First-principles data

crystal	system	method	nearest-neighbor Mg-Se distance (charge state -1) [Å]	off-center distance of the Mg dopant, charge state -1 [Å]
rhombohedral bismuth selenide	Mg at the Bi position (Mg_Bi)	r2SCAN+rVV10	2.71	0.10